{"compound": "tetragonal Pt2Ti2Mg", "space_group": "P4/mbm, #127", "method": "r²SCAN", "reflectance (λ = 450 nm) [%]": 49, "reflectance (λ = 550 nm) [%]": 58, "reflectance (λ = 633 nm) [%]": 56, "reflectance (λ = 650 nm) [%]": 57}
{"compound": "orthorhombic Al8Zn3Ir2", "space_group": "Cmmm, #65", "method": "r²SCAN", "reflectance (λ = 450 nm) [%]": 55, "reflectance (λ = 550 nm) [%]": 49, "reflectance (λ = 633 nm) [%]": 48, "reflectance (λ = 650 nm) [%]": 50}